Calculated properties

Task: estimate the PBE0 result for monoclinic RbLuC₂O₆ (P2₁/m, #11).
Answer: heat of formation -2.19 eV/atom

Task: estimate the PBEsol result for CaLuScO4 (Cmc21).
Answer: heat of formation -3.43 eV/atom